Computed values

Compound  System  Method  Remark  Result
monoclinic hafnium oxide  nitrogen at the oxygen position (N(O)), on O bonded to 3 Hf at 2.08 Å on average, magnetization 1 μB per cell at charge +2 and 0 μB per cell at charge +1, not the lowest-energy form at charge +1  HISS + one-dimensional multiphonon theory with HSE06 coupling  it has rearranged away from the named sites; one charge is never the lowest (negative U); the host also self-traps holes; other routes probably dominate; depends on where the coupling is taken; such values missed their lab check badly, and real capture can be far faster  direct multiphonon capture cross-section at 300 K (hole capture at charge +1) 3.1e-20 cm²
bare Cu(111) surface  bis(ethylcyclopentadienyl)ruthenium adsorbed on a full inhibitor layer of diethyl sulfide (bound by Et2S → C4H9S* + ½ H2; 2.7 per nm²), 1.48 nm² supercell  transition-state theory on rev-vdW-DF2//r2SCAN+rVV10  not checked against measurements; with estimated vibrations  log10 of the rate constant of molecular desorption in s⁻¹ (150 °C) 12.5
Si0.5Ge0.5(100)-(2×1), with one H on each dimer atom  etch step (*Ge)(*Si)Si(OH)2 + H2O(g) → (*Si)Si(OH)3 + *GeH (H2O breaking the Si-Ge back bond; once the site has reacted with 1 H2O), at the Si that starts bonded to O at 1.64, O at 1.65, Si at 2.36 and Ge at 2.40 Å, whose 2.40 Å bond breaks, 1.22 nm² cell  HSE06-D3(BJ)//r2SCAN+rVV10 with a ωB97M-V cluster correction  r2SCAN+rVV10 missed its lab check on barriers; one random arrangement of the alloy  activation barrier (from the adsorbed state) 1.14 eV; transition-state energy (relative to the separated reactants) 0.68 eV; reverse barrier 1.40 eV
(2×1)-reconstructed Si(001) slab with the remaining surface sites capped by H atoms  reaction CH2CH(CH3)2* → H* + CH2C(CH3)2(g) (β-hydride elimination; the group's β H atom goes to the Si atom that bore the alkyl) at the two atoms of one dimer (Si-CH2CH(CH3)2 and Si-H), 2.36 nm² supercell  r2SCAN+rVV10  -  zero-point correction to the activation barrier -0.17 eV; zero-point correction to the reaction energy (to the separated products) -0.17 eV
4L-MoSe2 in the AbA-BcB-CbC-BaB configuration  stacking listed bottom to top, anions in uppercase  DFT-LDA  not checked against measurements  mean electrostatic potential at layer 2's atoms minus layer 1's (from the bottom) -52.2 mV; mean electrostatic potential at layer 3's atoms minus layer 2's (from the bottom) -3.5 mV; mean electrostatic potential at layer 4's atoms minus layer 3's (from the bottom) -79.0 mV
yttrium-doped wurtzite AlN (8.33% of cation sites)  (0001) film, -2% biaxial strain, one Al44Y4N48 SQS  r2SCAN+rVV10  not checked against measurements  static permittivity perpendicular to c (at fixed strain) 8.21; static permittivity along c (at fixed strain) 9.79
pristine Ru(0001)  ordered monolayer of the phosphonic acid C12H11O3P (R-PO(OH)2 → RPO3H* + ½ H2, R = biphenyl-4-yl), molecules packed at 4.54 per nm², 2 to a cell  optB88-vdW on rev-vdW-DF2 geometries  this kind of calculation missed its lab check; such changes were mostly too negative; noisy by about 0.05 eV  change in work function on coating -2.76 eV
low-density amorphous structure of InGaZnO4 at 5.53 grams per cubic centimetre  O atom (of a hydroxyl; neighbours Ga at 1.87 Å (which has 4 O), In at 2.22 Å (6 O); H at 0.980 Å; 0.98 Å from the defect) at interstitial H (charge +1; as a hydroxyl; nearest metals Ga at 2.4 Å, In at 2.7 Å, Ga at 2.8 Å, Zn at 2.9 Å and Ga at 2.9 Å)  r²SCAN  such values missed their lab check; a learned potential made the glass  quadrupole coupling C_Q of ¹⁷O -5.82 MHz; field-gradient asymmetry η 0.63